SevenNet-0 (machine-learned potential) run on Zr2N2O [I4/mmm, #139] finished: elastic modulus C44 = 12.34 GPa, Poisson's ratio (Voigt–Reuss–Hill average) = 0.403, polycrystalline longitudinal elastic wave velocity vl = 6.396 km/s, speed of sound (shear waves, polycrystal) = 2.584 km/s, Debye characteristic temperature from elastic data = 330.7 K
DFT-PBEsol run on Ga2AlBAs4 [R3m, #160] finished: elastic modulus C44 = 42.04 GPa, Poisson's ratio (Voigt–Reuss–Hill average) = 0.254, Vickers hardness (empirical model) = 7.028 GPa, polycrystalline longitudinal elastic wave velocity vl = 5.390 km/s, speed of sound (shear waves, polycrystal) = 3.096 km/s, Debye characteristic temperature from elastic data = 374.8 K
EAM (force field) run on Ti2TaCo3 [P4/mmm] (remark: doubtful: it relaxed to a cell whose proportions differ from the given one's by over 8%) finished: elastic modulus C44 = 103.3 GPa, Poisson's ratio (Voigt–Reuss–Hill average) = 0.360, polycrystalline longitudinal elastic wave velocity vl = 4.786 km/s, speed of sound (shear waves, polycrystal) = 2.239 km/s, Debye characteristic temperature from elastic data = 310.7 K
SevenNet-l3i5 (machine-learned potential) run on Hf2WGa2 [P4/mbm, #127] finished: elastic modulus C44 = 54.69 GPa, Poisson's ratio (Voigt–Reuss–Hill average) = 0.365, polycrystalline longitudinal elastic wave velocity vl = 4.256 km/s, speed of sound (shear waves, polycrystal) = 1.959 km/s, Debye characteristic temperature from elastic data = 251.1 K
EAM (force field) run on CuAg3Al3 [R3, #146] finished: elastic modulus C44 = 32.44 GPa, maximum zone-centre phonon frequency ω_max of the modelled cell = 266.9 cm⁻¹, formation energy referenced to the R3 phases of Ag4Al3 and Cu4Al3 = 4.806 meV atom⁻¹, Poisson's ratio (Voigt–Reuss–Hill average) = 0.363, polycrystalline longitudinal elastic wave velocity vl = 4.942 km/s, speed of sound (shear waves, polycrystal) = 2.293 km/s
DFT-PBEsol run on CsLiI2 [P4/nmm] finished: elastic modulus C44 = 2.75 GPa
MACE-MPA-0 (machine-learned potential) run on Ba4ZrTa2RuO12 [R-3m, #166] finished: elastic modulus C44 = 20.50 GPa, maximum zone-centre phonon frequency ω_max of the modelled cell = 756.6 cm⁻¹, Poisson's ratio (Voigt–Reuss–Hill average) = 0.348, polycrystalline longitudinal elastic wave velocity vl = 4.910 km/s, speed of sound (shear waves, polycrystal) = 2.369 km/s, Debye characteristic temperature from elastic data = 321.3 K
rVV10 run on SnS2 [P42/nmc, #137] finished: elastic modulus C44 = 12.76 GPa, Poisson's ratio (Voigt–Reuss–Hill average) = 0.305
SevenNet-l3i5 (machine-learned potential) run on Cs2SeO3 [P-3m1, #164] finished: elastic modulus C44 = 5.58 GPa, maximum zone-centre phonon frequency ω_max of the modelled cell = 790.4 cm⁻¹, Poisson's ratio (Voigt–Reuss–Hill average) = 0.352, polycrystalline longitudinal elastic wave velocity vl = 2.662 km/s, speed of sound (shear waves, polycrystal) = 1.273 km/s, Debye characteristic temperature from elastic data = 143.9 K
SevenNet-l3i5+D3(BJ) (machine-learned potential) run on Ga6AlN7 [I-4m2, #119] finished: elastic modulus C44 = 139.2 GPa, Poisson's ratio (Voigt–Reuss–Hill average) = 0.282, Vickers hardness (empirical model) = 13.94 GPa
EAM (force field) run on W4Mo3 [R3m, #160] finished: elastic modulus C44 = 145.5 GPa, Poisson's ratio (Voigt–Reuss–Hill average) = 0.291, polycrystalline longitudinal elastic wave velocity vl = 5.622 km/s, speed of sound (shear waves, polycrystal) = 3.050 km/s, Debye characteristic temperature from elastic data = 403.2 K
SevenNet-0 (machine-learned potential) run on TaWMo3 [I4mm, #107] finished: elastic modulus C44 = 14.80 GPa, Poisson's ratio (Voigt–Reuss–Hill average) = 0.451